DFT results

Rb$_{2}$Hf$_{2}$O$_{5}$ (P4/mmm), neutral Rb vacancy (8-fold site), relative to the pure elements, supercell of 36 atoms / GGA-PBE / ΔE$_{f}$: 3.21 eV
ZrSSe (P3m1), nanosheet, 5L / PBE+D3(BJ) / cleaving energy: 0.47 J m⁻²